Simulation summary

Crystal  Space group  System  Method  Remark  Result
NbMn  Pm-3m, cubic  -  PBEsol  -  average DOS within approximately ±0.4 eV of the Fermi level 0.498 states/eV per atom
Ti5MoCu2  I4/mmm, tetragonal  neutral missing copper atom, simulation box of 32 atoms  r²SCAN  -  maximum displacement of a host atom from its unrelaxed position 0.147 Å
Sb2CrS6  C2/m, monoclinic  2D sheet, 1-layer  BEEF-vdW  -  average DOS within approximately ±0.2 eV of the Fermi level 0.382 states/eV per atom; spin polarization ratio near the Fermi energy -33.28 %; largest local magnetic moment (spin contribution) 2.638 Bohr magnetons
CuBiO3  P21/c  (001) surface, 4.2 Å film  PBEsol+U  -  calculated lowest direct band-gap energy E_dir 0.485 eV
Lu2Si2O7  C2/m  S substituting for O (site 3 of 3), 1 in 28  SevenNet-l3i5+D3(BJ) (machine-learned potential)  -  substitutional energy 4.05 eV
Hg2SeTe  P-4m2, tetragonal  antimony dopant on a selenium site, 1-in-8 replacement  PBEsol+D3(BJ)  doubtful: it includes the strain energy of another functional's geometry  substitutional energy 1.22 eV
wolframite indium tantalate  P2/c, monoclinic  lanthanum dopant on a tantalum site, 1-in-4 replacement  optB88-vdW  -  total spin moment per cell 2 Bohr magnetons; largest local magnetic moment (spin contribution) 0.350 Bohr magnetons
Sr3GeO5  I4/mcm, tetragonal  gallium dopant on a germanium site, 1-in-4 replacement  HSE06  -  substitutional energy 2.12 eV
AgPbI3  Cmc2_1, orthorhombic  2D sheet, layer count 2  LDA  -  calculated lowest direct band-gap energy E_dir 2.210 eV
Zr3N2  Immm, orthorhombic  (100) surface plane, 9.8-Å-thick slab  HISS  -  average DOS within approximately ±0.2 eV of the Fermi level 0.441 states/eV per atom
Mg2PN3  Cmc21  Sb substituting for Mg, 25% Sb  WC  doubtful: the moment doesn't fit the electron count, so bands are partly filled on this k-mesh  total spin moment per cell 0.634 Bohr magnetons; largest local magnetic moment (spin contribution) 0.306 Bohr magnetons
Ti2RuRh  Fm-3m, cubic  (110) surface plane, 6.5-Å-thick slab  HSE06  -  work function φ 4.55 eV